First-principles data

When Li3In (Fm-3m) (+3% uniaxial strain along [110]) is calculated with WC, the computed band gap is 0.00 eV.